DFT results

Crystal	Symmetry	Case	Theory	Remark	Result
4H-silicon carbide	P6$_3$mc	Ga-vacancy pair ($\mathrm{Ga_{Si}}$–$\mathrm{V_{C}}$), hk configuration, Si(h) and C(k) sites, total magnetic moment 0 μ_B for q = +1 and 1 μ_B for q = 0	HSE06 + one-dimensional multiphonon theory	other routes probably dominate; such values missed their lab check badly, and real capture can be far faster	hole trapping cross-section at room temperature, direct multiphonon mechanism, trap charge 0 before capture 6.2e-24 cm²; hole trapping cross-section at 150 K, direct multiphonon mechanism, trap charge 0 before capture 1.7e-24 cm²; hole trapping cross-section at 450 K, direct multiphonon mechanism, trap charge 0 before capture 3.6e-23 cm²; direct multiphonon rate coefficient for hole capture at room temperature into the defect with initial charge q = 0 5.7e-17 cm³/s; activation energy of the hole capture cross section near 300 K for charge state 0 0.09 eV
aqueous [Sb(HPO4)(OH)2(H2O)]⁻	-	seesaw, singlet, ligand bound by 1 phosphoryl O, protonated at phosphoryl O; ligand, in any protonation state: phosphate	B3LYP-D4/C-PCM with no outer waters	-	bond length from Sb to the ligand's phosphoryl O 2.096 Å; minimum Sb–OH bond distance 1.996 angstrom; greatest antimony–oxygen distance to coordinated OH⁻ 2.045 angstrom; Sb–O(water) bond distance 2.617 angstrom